| Formula | Symmetry | Case | Functional | Cleavage energy [J/m²] |
|---|---|---|---|---|
| Zr2VTe6 | C2/m, no. 12 | free-standing 2D crystal, 2-layer-thick film | rVV10 | 0.47 |